Computed values

monoclinic Co3 Fe2 Sb4 (Cm) was studied in SOGGA (remark: doubtful: it includes the strain energy of another functional's geometry), where its alloy formation enthalpy from the I4/m parent compounds Fe$_{5}$Sb$_{4}$ and Co$_{5}$Sb$_{4}$ equals -35.44 meV atom⁻¹.
Within r2SCAN, the monoclinic Co2 La4 Mg3(110) surface (P2/m) (9.9 Å thick) is found to have an average nearest-neighbour interatomic distance of 2.601 Å, a slab thickness between the outermost nuclei of 9.415 Å and a minimum nearest-neighbour distance of 2.163 Å.
tetragonal Fe1 Hf1 Mg1 Sc1 (P4mm) was studied in HSE12+SOC, where its calculated E$_{g}$ equals 0.00 eV.
tetragonal Ge3 Ni2 Ta1 (P4/mmm) was studied in HSE06, where its cell volume per atom equals 13.9 A^3/atom.
tetragonal Al1 Cu2 Se4 Zn1 (I-42m) was studied in r2SCAN+rVV10+SOC, where its density of states within about 0.4 eV of the Fermi energy equals 0.490 states/eV per atom.
Within HSE06, a neutral Cu vacancy (site 7 of 7) in Cu14AlSn (Amm2) (48-atom cell, from the pure elements) (remark: doubtful: it includes the strain energy of another functional's geometry) is found to have an E$_{form}$ of 0.76 eV.
Within PBEsol, the tetragonal Ga4 V2 Zr1(101) surface (I4/mmm) (4.0 Å thick) is found to have an E$_{vac}$ − E$_{F}$ of 4.60 eV.
the tetragonal Ge1 V1 Y1(100) surface (P4/nmm) (3.9 Å thick) was studied in r2SCAN, where its average nearest-neighbour interatomic distance equals 2.633 Å, its slab thickness between the outermost nuclei equals 2.084 Å and its minimum nearest-neighbour distance equals 2.514 Å.
The (010) surface of Mg3SSe2 (Cc) (6.2 Å film) was studied in N12-SX, where its VBM depth below vacuum equals 6.39 eV.
Mn3Al2B2 (Cmmm) was studied in PET-OMat-S (machine-learned potential), where its cell volume per atom equals 10.2 A^3/atom.
A neutral Li vacancy in RbLi2YCl6 (R-3) (40-atom cell, from the pure elements) was studied in optPBE-vdW (remark: doubtful: it includes the strain energy of another functional's geometry), where its E$_{form}$ equals 4.96 eV.
Within WC, monoclinic ordered Mg$_{0.5}$Cd$_{0.125}$Hg$_{0.125}$Zn$_{0.25}$Se (Pm) (remark: doubtful: it includes the strain energy of another functional's geometry) is found to have an alloy formation enthalpy from the R3m parent compounds Mg$_{2}$HgZnSe$_{4}$ and Mg$_{2}$CdZnSe$_{4}$ of -0.071 meV atom⁻¹.
Within SevenNet-l3i5 (machine-learned potential), SrSnS2 (Pmn21) is found to have a bulk modulus B of 42 GPa.
tetragonal Co2 Ti3 W1 (P4/mmm) was studied in PBEsol, where its bulk modulus B equals 195 GPa.
The (010) surface of MgCdTe2 (Cm) (9.2 Å film) was studied in HSE06, where its average nearest-neighbour interatomic distance equals 2.762 Å, its slab thickness between the outermost nuclei equals 7.367 Å and its minimum nearest-neighbour distance equals 2.734 Å.
cubic Al8 Pt3 Ru5 (Pm-3m) was studied in r2SCAN, where its density equals 10.08 g/cm3, its average nearest-neighbour interatomic distance equals 2.563 Å, its unit cell dimension a equals 5.992 Å, its mean Ru–neighbor distance (8 nearest neighbors) equals 2.582 Å and its mean Pt–neighbor distance (8 nearest neighbors) equals 2.617 Å.
Within r2SCAN, the (100) surface of LaCuNiGe2 (P4/nmm) (6.3 Å film) is found to have a specific surface energy of 1.37 J/m².
Within r2SCAN, the orthorhombic gallium(II) oxide(110) surface (Imm2) (8.6 Å thick) is found to have a specific surface energy of 2.10 J/m².
A sheet of S2 Se4 Sn3 was studied in PBEsol, where its unit cell dimension a equals 3.751 Å, its lattice constant b equals 19.43 Å and its geometric thickness (center to center of the outermost atoms) equals 3.265 Å.
tetragonal Cu1 Pd3 Pt2 (P4/mmm) was studied in PBEsol (remark: without LO-TO splitting), where its highest Γ-point phonon frequency equals 237 cm-1.
A sheet of orthorhombic S1 Se1 W1 (Pnnm) (1L) was studied in r2SCAN+D3(BJ), where its hole eff. mass (directional harmonic avg.) equals 0.409 mₑ.
the tetragonal Co1 La1 Pd1 Sb2(110) surface (P4/nmm) (9.0 Å thick) was studied in LDA, where its E$_{vac}$ − E$_{F}$ equals 4.32 eV.
orthorhombic Mg1 O3 V1 (Cmcm) was studied in PBE0-1/3, where its calculated energy separation between the highest filled and lowest empty states equals 6.073 eV and its maximum site-projected spin moment equals 0.802 Bohr magnetons.
The (001) surface of rock-salt CrN (Fm-3m) (18.2 Å film) was studied in PBEsol (remark: not the ground state; doubtful: the cell isn't fully relaxed), where its E$_{vac}$ − E$_{F}$ equals 4.11 eV.